Relaxed structures from a DFT study of interstitial F in MgZn7Se8 (F-43m)

They can include metastable forms and reference structures, such as a clean host or a free molecule. Learned potentials proposed many of the starting structures, and made any amorphous part.

A periodic cell (FMg8Se64Zn56, charge -1), relaxed in r2SCAN with forces of up to 0.14 eV/Å left:
129
Lattice="-11.4043 0 11.4043 0 11.4043 11.4043 -11.4043 11.4043 0" pbc="T T T"
Mg -5.695 5.701 0.023
Zn -5.695 2.856 2.859
Zn -8.55 5.713 2.857
Zn -11.391 8.543 2.905
Zn -5.695 8.564 2.869
Zn -14.268 11.423 2.906
Se -4.273 4.285 4.286
Se -7.121 7.13 4.287
Se -9.963 9.987 4.297
Se -12.821 12.847 4.297
Mg -5.695 0.018 5.707
Zn -8.549 2.857 5.715
Mg -11.385 5.704 5.709
Zn -5.69 5.717 5.718
Zn -14.256 8.556 5.708
Zn -8.543 8.565 5.71
Zn -11.402 11.41 5.71
Zn -14.245 14.269 5.709
Se -7.12 4.285 7.134
Se -4.265 7.139 7.143
Se -12.83 9.981 7.138
Se -9.977 12.835 7.138
Se -9.933 7.166 7.17
Se -7.159 9.954 7.165
Se -15.642 12.877 7.17
Se -12.855 15.652 7.163
Zn -11.389 2.907 8.545
Zn -19.885 11.434 8.545
Zn -14.256 5.708 8.557
Zn -8.54 5.71 8.568
Zn -17.11 8.559 8.562
Zn -11.399 8.557 8.557
Zn -5.708 8.567 8.569
Zn -14.256 11.414 8.561
Zn -8.547 11.414 8.559
Zn -2.754 11.373 8.645
Zn -17.1 14.272 8.567
Zn -11.403 14.266 8.564
Zn -14.249 17.097 8.566
Zn -0.109 8.733 8.731
Se -9.961 4.295 9.991
Se -12.827 7.134 9.985
Se -7.155 7.161 9.961
Se -9.941 9.948 9.951
Se -15.678 9.983 9.987
Se -4.327 9.99 9.995
F -1.286 10.045 10.038
Se -7.126 12.843 9.984
Se -18.508 12.858 10
Se -12.863 12.87 9.957
Se -15.651 15.653 9.961
Se -9.968 15.683 9.985
Se -12.834 18.457 10.009
Mg -0.215 11.177 11.179
Zn -14.268 2.907 11.424
Zn -11.401 5.708 11.413
Zn -19.884 8.541 11.435
Zn -14.255 8.558 11.414
Zn -8.546 8.558 11.415
Zn -2.765 8.638 11.377
Zn -17.102 11.415 11.418
Mg -11.401 11.407 11.412
Zn -5.711 11.418 11.419
Zn -20.014 14.207 11.438
Zn -14.256 14.269 11.42
Zn -8.551 14.262 11.408
Mg -17.106 17.108 11.435
Zn -11.391 17.094 11.427
Se -9.976 7.135 12.841
Se -7.128 9.98 12.848
Se -21.467 12.751 12.754
Se -15.682 12.844 12.847
Se -4.269 12.841 12.845
Se -9.965 18.543 12.846
Se -12.82 4.292 12.853
Se -15.641 7.166 12.88
Se -18.509 9.994 12.862
Se -12.865 9.953 12.875
Se -9.945 12.87 12.873
Se -18.594 15.63 12.862
Se -7.16 15.648 12.877
Se -12.834 15.685 12.856
Se -15.633 18.588 12.851
Se -12.877 21.34 13.02
Zn -20.013 11.437 14.21
Zn -22.781 14.206 14.209
Zn -14.242 5.709 14.271
Zn -11.404 8.562 14.269
Zn -14.258 11.42 14.27
Zn -8.549 11.409 14.263
Zn -17.127 14.269 14.272
Zn -11.407 14.266 14.266
Zn -19.959 17.102 14.269
Zn -14.278 17.131 14.264
Zn -17.097 19.942 14.261
Se -18.591 12.856 15.637
Se -21.363 15.632 15.635
Se -12.85 7.156 15.66
Se -15.652 9.958 15.655
Se -9.966 9.981 15.685
Se -12.834 12.852 15.687
Se -7.158 12.872 15.655
Se -9.933 15.65 15.653
Se -15.695 15.688 15.692
Se -18.549 18.539 15.695
Se -12.863 18.548 15.679
Se -15.666 21.348 15.674
Zn -14.248 8.563 17.096
Mg -17.105 11.43 17.116
Zn -11.388 11.428 17.092
Zn -19.958 14.267 17.103
Zn -14.28 14.26 17.132
Mg -22.774 17.123 17.132
Zn -17.123 17.118 17.119
Zn -19.99 19.941 17.154
Se -12.83 10.006 18.454
Se -9.964 12.843 18.548
Se -18.548 15.689 18.543
Se -15.68 18.538 18.541
Se -18.538 21.351 18.547
Se -15.628 12.844 18.596
Se -12.865 15.674 18.551
Se -21.413 18.627 18.631
Zn -17.095 14.258 19.941
Zn -19.988 17.152 19.942
Se -12.873 13.021 21.347
Se -15.665 15.671 21.351
Se -18.536 18.541 21.355
Se -21.151 21.353 21.358

A periodic cell (FMg8Se64Zn56, charge +1), relaxed in r2SCAN:
129
Lattice="-11.4043 0 11.4043 0 11.4043 11.4043 -11.4043 11.4043 0" pbc="T T T"
Zn -0.268 2.931 2.865
Zn -5.679 8.571 3.009
Zn -8.647 11.525 3.632
Se -4.308 4.306 4.262
Se -7.178 7.162 4.285
Se -12.868 12.788 4.299
Se -10.065 9.87 4.481
Zn -2.853 2.884 5.669
Mg -11.394 5.68 5.721
Zn -5.715 5.733 5.701
Zn -11.473 11.413 5.814
Zn -8.591 14.319 5.798
Zn -8.546 8.483 5.864
Mg -5.619 11.373 5.881
Se -7.144 4.3 7.099
Se -4.284 7.145 7.123
Se -15.619 12.856 7.091
Se -12.862 15.655 7.142
Se -12.856 9.932 7.161
Se -7.16 9.923 7.237
Se -9.995 12.834 7.168
Se -9.954 7.076 7.259
Zn -5.621 2.916 8.424
Zn -2.834 5.728 8.534
Zn -14.239 11.429 8.519
Zn -8.599 17.133 8.537
Zn -8.556 5.615 8.648
Zn -11.41 8.529 8.589
Zn -5.691 8.521 8.615
Zn -8.564 11.412 8.596
Zn -2.801 11.406 8.615
Zn -11.427 14.283 8.572
Zn -5.72 14.276 8.572
Se -18.417 12.803 9.752
Se -15.626 9.935 9.891
Se -12.867 12.864 9.942
Se -15.63 15.659 9.915
Se -12.829 7.089 9.996
Se -7.154 7.113 9.987
Se -9.947 9.928 9.961
Se -4.263 9.973 9.999
Se -7.13 12.835 9.991
Se -9.987 15.697 9.982
Se -12.823 18.554 9.957
Se -9.947 4.13 10.085
Zn -16.96 11.472 11.201
Zn -19.661 14.171 11.288
Zn -11.395 5.659 11.42
Zn -8.545 8.537 11.411
Zn -14.234 8.565 11.384
Mg -11.403 11.406 11.401
Zn -5.698 11.403 11.41
Zn -2.869 14.239 11.371
Zn -14.237 14.283 11.383
Zn -8.565 14.265 11.4
Mg -17.071 17.078 11.435
Zn -11.406 17.142 11.393
Mg -5.749 17.122 11.395
Zn -14.209 19.982 11.411
Mg -22.663 11.627 11.661
Se -18.55 10.077 12.515
Se -20.174 11.845 12.703
Se -12.965 4.368 12.808
Se -9.989 7.108 12.825
Se -15.762 7.278 12.836
Se -7.131 9.969 12.823
Se -15.674 12.831 12.795
Se -4.281 12.83 12.833
F -22.426 13.159 12.8
Se -12.821 15.7 12.817
Se -9.965 18.584 12.798
Se -12.867 9.944 12.856
Se -9.946 12.866 12.854
Se -18.556 15.593 12.888
Se -7.17 15.655 12.862
Se -15.615 18.569 12.862
Se -12.814 21.394 12.86
Zn -8.591 5.679 14.24
Zn -14.365 5.793 14.233
Zn -11.419 8.543 14.245
Zn -5.714 8.531 14.233
Zn -14.233 11.432 14.226
Zn -8.562 11.397 14.237
Zn -2.875 11.374 14.239
Zn -11.393 14.276 14.232
Zn -5.711 14.255 14.249
Zn -8.569 17.129 14.211
Zn -11.43 19.952 14.229
Zn -17.061 14.242 14.258
Zn -14.239 17.111 14.26
Se -12.895 7.162 15.63
Se -7.167 12.857 15.627
Se -21.376 15.537 15.562
Se -9.94 15.669 15.621
Se -18.548 18.49 15.649
Se -15.66 21.32 15.634
Se -15.642 10.014 15.669
Se -9.988 9.966 15.656
Se -12.828 12.848 15.659
Se -15.654 15.666 15.687
Se -12.837 18.555 15.657
Se -18.417 12.956 15.897
Mg -11.41 5.659 17.033
Zn -8.573 8.523 17.07
Zn -14.252 8.559 17.107
Zn -11.408 11.409 17.069
Mg -5.713 11.39 17.078
Zn -14.232 14.247 17.129
Zn -8.55 14.264 17.067
Zn -17.111 17.093 17.083
Zn -14.267 19.939 17.085
Se -12.851 10.004 18.502
Se -9.982 12.84 18.487
Se -21.391 18.549 18.514
Se -15.673 18.501 18.509
Se -18.578 21.313 18.516
Se -12.842 15.631 18.595
Se -18.543 15.72 18.558
Se -15.59 12.894 18.652
Zn -11.429 8.574 19.898
Zn -8.597 11.355 19.874
Zn -17.105 19.938 19.894
Zn -11.404 14.205 19.976
Zn -14.259 17.088 19.956
Se -18.58 18.574 21.299
Se -21.472 21.436 21.3
Se -12.817 12.835 21.414
Se -15.67 15.668 21.362
Zn -20.07 19.966 22.606

A periodic cell (FMg4Se32Zn28, charge +1), relaxed in r2SCAN with forces of up to 0.19 eV/Å left:
65
Lattice="0 11.4043 0 -11.4043 0 0 0 0 11.4043" pbc="T T T"
Zn -5.734 0.012 0.007
Zn -8.581 2.833 0.004
Zn -0.031 5.698 0.033
Zn -2.842 2.885 0.054
Zn -8.607 8.522 0.055
Se -4.349 7.142 1.266
Se -1.452 10.031 1.262
Se -4.299 1.441 1.424
Se -7.156 9.98 1.425
Se -9.954 1.453 1.474
Se -7.188 4.216 1.466
Se -1.456 4.33 1.509
Se -10.053 7.136 1.494
Zn -2.793 0.037 2.718
Zn -5.782 8.453 2.732
Zn -0.048 8.738 2.748
Zn -3.064 5.735 2.751
Zn -5.73 2.841 2.871
Zn -0.002 2.846 2.879
Zn -8.586 5.673 2.863
Zn -8.58 11.389 2.869
Se -4.013 9.686 4.032
Se -2.168 7.862 4.061
Se -9.811 4.084 4.246
F -0.619 6.37 4.177
Se -7.054 1.314 4.251
Se -1.446 1.404 4.255
Se -4.285 4.288 4.281
Se -7.138 7.113 4.265
Se -10.021 9.97 4.291
Zn -0.009 0.026 5.693
Zn -8.445 2.715 5.725
Zn -2.85 2.836 5.679
Mg -11.271 5.543 5.668
Zn -5.745 5.669 5.692
Zn -8.581 8.517 5.689
Mg -5.55 11.224 5.665
Zn -2.842 8.523 6.272
Se -9.977 1.41 7.135
Se -4.24 1.419 7.109
Se -7.132 4.251 7.134
Se -1.478 4.26 7.117
Se -9.986 7.144 7.13
Se -7.149 9.913 7.106
Se -4.403 7.062 7.264
Se -1.373 10.072 7.272
Zn -5.709 2.8 8.523
Zn -0.006 2.884 8.522
Zn -8.606 5.675 8.529
Zn -8.523 11.387 8.522
Zn -2.886 0.079 8.635
Zn -2.851 5.656 8.591
Zn -11.368 8.521 8.608
Zn -5.814 8.563 8.637
Se -1.463 1.544 9.948
Se -4.243 4.177 9.922
Se -9.893 9.928 9.927
Se -7.14 1.422 9.968
Se -10.007 4.28 9.993
Se -7.264 7.137 9.954
Se -1.432 7.114 9.974
Se -4.329 10.007 9.962
Mg -11.331 0.074 11.286
Mg -5.794 5.604 11.296
Zn -2.884 8.569 11.322

A periodic cell (FMg4Se32Zn28, charge +1), relaxed in HSE06 with forces of up to 0.10 eV/Å left:
65
Lattice="0 11.4043 0 -11.4043 0 0 0 0 11.4043" pbc="T T T"
Zn -11.383 5.69 0.007
Mg -11.312 0.24 0.209
Se -8.865 0.533 1.242
Se -7.235 10.197 1.159
F -11.085 1.8 1.327
Se -4.265 1.434 1.389
Se -1.55 4.4 1.388
Se -9.962 7.164 1.387
Se -4.306 7.265 1.417
Se -1.405 9.992 1.439
Se -7.139 4.208 1.46
Zn -5.654 2.844 2.84
Zn -0.265 2.949 2.839
Zn -8.601 5.672 2.779
Zn -2.93 5.79 2.845
Zn -0.021 8.539 2.809
Zn -2.851 11.396 2.804
Zn -5.58 8.401 3.102
Zn -8.563 0.03 3.543
Se -9.971 4.156 4.131
Se -1.46 7.167 4.234
Se -1.457 1.398 4.274
Se -4.273 4.3 4.271
Se -7.202 7.086 4.274
Se -4.244 9.99 4.266
Se -7.017 1.548 4.448
Se -10.049 9.851 4.437
Mg -11.383 5.659 5.631
Zn -2.817 2.884 5.689
Zn -5.712 5.695 5.702
Zn -2.844 8.547 5.706
Zn -0.049 0.014 5.757
Zn -8.595 2.906 5.755
Zn -8.565 8.446 5.828
Mg -5.637 11.38 5.846
Se -9.997 1.441 7.122
Se -7.157 4.331 7.129
Se -4.276 7.121 7.104
Se -1.45 9.966 7.125
Se -4.15 1.484 7.163
Se -1.42 4.259 7.152
Se -9.987 7.059 7.213
Se -7.167 9.901 7.178
Zn -5.626 2.932 8.438
Zn -2.831 5.712 8.533
Zn -0.027 8.543 8.537
Zn -8.601 11.364 8.523
Zn -2.796 0.014 8.573
Zn -0.018 2.843 8.579
Zn -8.592 5.639 8.644
Zn -5.697 8.509 8.556
Se -7.008 1.415 9.754
Se -4.257 4.293 9.924
Se -4.223 9.943 9.925
Se -10.093 10.036 9.917
Se -1.442 1.453 9.979
Se -1.409 7.109 9.978
Se -7.187 7.161 9.954
Se -9.949 4.153 10.086
Zn -5.575 0.079 11.218
Zn -8.668 8.596 11.243
Zn -8.285 2.76 11.299
Zn -2.861 2.879 11.357
Mg -5.723 5.713 11.403
Zn -2.775 8.594 11.384

A periodic cell (FMg4Se32Zn28, charge -1), relaxed in HSE06 with forces of up to 0.14 eV/Å left:
65
Lattice="0 11.4043 0 -11.4043 0 0 0 0 11.4043" pbc="T T T"
Zn -5.739 0.005 0.002
Zn -0.008 5.73 0.005
Zn -2.751 2.744 0.069
Mg -0.233 0.23 0.227
F -1.365 1.349 1.357
Se -4.359 1.432 1.426
Se -1.433 4.354 1.429
Se -9.959 7.125 1.433
Se -7.129 9.963 1.432
Se -9.798 1.476 1.474
Se -7.143 4.291 1.46
Se -4.289 7.148 1.466
Se -1.468 9.786 1.464
Zn -2.738 0.068 2.733
Zn -0.072 2.745 2.752
Zn -5.73 2.862 2.861
Zn -8.567 5.687 2.881
Zn -2.866 5.726 2.86
Zn -11.399 8.499 2.88
Zn -5.691 8.572 2.881
Zn -8.507 11.399 2.881
Se -9.984 4.222 4.221
Se -4.212 9.992 4.208
Se -7.15 1.471 4.284
Se -4.287 4.29 4.283
Se -7.141 7.148 4.291
Se -1.471 7.147 4.284
Se -9.983 9.985 4.28
Se -1.43 1.432 4.354
Zn -0.005 0.005 5.734
Zn -8.572 2.881 5.692
Zn -2.864 2.864 5.726
Mg -11.372 5.712 5.701
Zn -5.718 5.718 5.715
Zn -8.569 8.571 5.726
Zn -2.884 8.572 5.686
Mg -5.699 11.381 5.696
Se -9.962 1.438 7.126
Se -4.288 1.472 7.146
Se -7.144 4.299 7.14
Se -1.464 4.291 7.139
Se -4.294 7.148 7.137
Se -1.436 9.963 7.124
Se -9.968 7.198 7.193
Se -7.189 9.976 7.186
Zn -11.403 2.883 8.504
Zn -2.885 11.4 8.503
Zn -5.696 2.881 8.57
Zn -8.573 5.726 8.569
Zn -2.885 5.687 8.563
Zn -11.402 8.615 8.618
Zn -5.73 8.571 8.565
Zn -8.62 11.392 8.616
Se -1.478 1.476 9.791
Se -7.131 1.438 9.958
Se -4.223 4.221 9.98
Se -9.985 4.285 9.981
Se -1.437 7.125 9.956
Se -7.197 7.198 9.964
Se -4.285 9.986 9.979
Se -10.075 10.069 10.07
Zn -8.508 2.882 11.401
Mg -5.705 5.711 11.368
Zn -2.885 8.5 11.393
Zn -8.622 8.616 11.397

A periodic cell (FMg4Se32Zn28, charge +1), relaxed in DD-RSH-CAM with forces of up to 0.13 eV/Å left:
65
Lattice="0 11.4043 0 -11.4043 0 0 0 0 11.4043" pbc="T T T"
Zn -11.387 5.688 0.003
Mg -5.719 5.717 0.004
Mg -11.29 0.258 0.229
Se -7.205 10.165 1.163
Se -8.833 0.496 1.272
F -11.058 1.781 1.319
Se -4.265 1.437 1.388
Se -1.554 4.399 1.388
Se -9.965 7.164 1.386
Se -4.329 7.28 1.421
Se -1.394 10.007 1.432
Se -7.134 4.214 1.458
Zn -5.658 2.842 2.842
Zn -0.236 2.913 2.785
Zn -8.6 5.674 2.782
Zn -2.94 5.8 2.843
Zn -0.017 8.548 2.809
Zn -2.855 11.395 2.805
Zn -5.658 8.482 3.042
Zn -8.557 0.028 3.589
Se -9.983 4.154 4.122
Se -1.453 7.163 4.233
Se -1.447 1.4 4.259
Se -4.275 4.3 4.268
Se -7.205 7.1 4.264
Se -4.265 9.998 4.262
Se -6.999 1.549 4.473
Se -10.054 9.843 4.453
Mg -11.387 5.654 5.625
Zn -2.808 2.885 5.679
Zn -5.717 5.707 5.689
Zn -2.856 8.55 5.689
Zn -0.06 0.015 5.759
Zn -8.597 2.918 5.753
Zn -8.569 8.431 5.839
Mg -5.622 11.384 5.861
Se -9.996 1.44 7.118
Se -7.159 4.337 7.128
Se -1.414 4.264 7.147
Se -4.28 7.123 7.099
Se -1.458 9.962 7.122
Se -4.14 1.485 7.167
Se -10.001 7.041 7.217
Se -7.163 9.906 7.169
Zn -5.628 2.934 8.432
Zn -2.835 5.713 8.529
Zn -0.032 8.544 8.537
Zn -8.601 11.364 8.521
Zn -2.789 0.009 8.583
Zn -0.019 2.839 8.577
Zn -5.7 8.508 8.554
Zn -8.596 5.628 8.656
Se -7.01 1.413 9.751
Se -4.268 4.303 9.927
Se -4.222 9.936 9.927
Se -10.101 10.047 9.925
Se -1.429 1.444 9.994
Se -1.414 7.11 9.98
Se -7.182 7.152 9.96
Se -9.949 4.135 10.103
Zn -5.563 0.086 11.211
Zn -8.674 8.588 11.238
Zn -8.286 2.744 11.317
Zn -2.859 2.884 11.348
Zn -2.776 8.593 11.394

A periodic cell (FMg4Se32Zn28, charge -1), relaxed in DD-RSH-CAM with forces of up to 0.28 eV/Å left:
65
Lattice="0 11.4043 0 -11.4043 0 0 0 0 11.4043" pbc="T T T"
Zn -5.739 0.001 -0.001
Zn -0.006 5.731 0.002
Zn -2.743 2.735 0.081
Mg -0.241 0.242 0.236
F -1.364 1.35 1.356
Se -4.369 1.432 1.426
Se -1.433 4.361 1.43
Se -9.958 7.124 1.433
Se -7.128 9.959 1.432
Se -9.795 1.472 1.47
Se -7.139 4.296 1.454
Se -4.293 7.142 1.458
Se -1.465 9.789 1.461
Zn -2.729 0.085 2.724
Zn -0.083 2.737 2.742
Zn -5.729 2.864 2.861
Zn -8.568 5.687 2.878
Zn -2.867 5.724 2.862
Zn -11.395 8.502 2.88
Zn -5.689 8.573 2.88
Zn -8.508 11.394 2.881
Se -10 4.223 4.22
Se -4.214 10.009 4.21
Se -7.144 1.463 4.288
Se -4.291 4.29 4.287
Se -7.142 7.146 4.29
Se -1.463 7.142 4.289
Se -9.983 9.983 4.283
Se -1.43 1.431 4.363
Zn -0.003 0.001 5.734
Zn -8.574 2.879 5.69
Zn -2.864 2.865 5.725
Mg -11.375 5.711 5.699
Zn -5.718 5.716 5.714
Zn -8.566 8.569 5.725
Zn -2.884 8.573 5.684
Mg -5.699 11.383 5.694
Se -9.959 1.436 7.125
Se -4.293 1.464 7.139
Se -7.144 4.296 7.141
Se -1.457 4.296 7.135
Se -4.294 7.146 7.138
Se -1.436 9.959 7.123
Se -9.977 7.192 7.187
Se -7.184 9.984 7.18
Zn -11.398 2.883 8.503
Zn -2.885 11.395 8.503
Zn -5.693 2.879 8.571
Zn -8.571 5.725 8.567
Zn -2.883 5.686 8.565
Zn -11.402 8.621 8.623
Zn -5.729 8.57 8.562
Zn -8.624 11.394 8.62
Se -1.473 1.472 9.79
Se -7.13 1.436 9.956
Se -4.223 4.222 9.997
Se -9.984 4.286 9.98
Se -1.437 7.123 9.954
Se -7.191 7.192 9.972
Se -4.287 9.983 9.979
Se -10.088 10.086 10.084
Zn -8.508 2.883 11.396
Mg -5.704 5.71 11.37
Zn -2.884 8.503 11.391
Zn -8.627 8.621 11.397
